r2SCAN+rVV10 gives polar orthorhombic (Pca21) HfO2 with Sr on 3.12% of the cation sites and Nb on 6.25% of the cation sites (stress-free, one quasi-random Hf29Nb2SrO64 cell, single domain, axis 1 the long one and 3 along the polarization as counted from fluorite) (remark: not checked against measurements) an elastic constant C44 of 94 GPa, an elastic constant C55 of 94 GPa and an elastic constant C66 of 135 GPa.
HSE06 hybrid DFT predicts that polar orthorhombic (Pca21) Hf0.5Zr0.5O2 with Sc on 6.25% of the cation sites and P on 6.25% of the cation sites (stress-free, one quasi-random Hf14Zr14Sc2P2O64 cell, single domain, axis 1 the long one and 3 along the polarization as counted from fluorite) (remark: not checked against measurements; linear only in small strains) has an elastic constant C44 of 78 GPa, an elastic constant C55 of 53 GPa and an elastic constant C66 of 84 GPa.
HSE06 hybrid DFT predicts that ZrO2 (polar orthorhombic, No. 29) doped with La and V on 3.12% and 3.12% of the cation sites respectively (stress-free, one quasi-random Zr30LaVO64 cell, single domain, axis 1 the long one and 3 along the polarization as counted from fluorite) (remark: not checked against measurements) has an elastic constant C44 of 79 GPa, an elastic constant C55 of 57 GPa and an elastic constant C66 of 97 GPa.
DFT (PBEsol) predicts that HfO2 (polar orthorhombic, No. 29) doped with Si and Ce on 3.12% and 3.12% of the cation sites respectively (stress-free, one quasi-random Hf30SiCeO64 cell, single domain, axis 1 the long one and 3 along the polarization as counted from fluorite) (remark: not checked against measurements) has an elastic constant C44 of 83 GPa, an elastic constant C55 of 77 GPa and an elastic constant C66 of 117 GPa.